FeMo3Al2 [P3m1]; DFT (LDA) (remark: not the ground state; doubtful: it includes the strain energy of another functional's geometry); ΔHf -0.06 eV/atom
VGeSi [I4mm]; DFT (LDA); ΔHf -0.33 eV/atom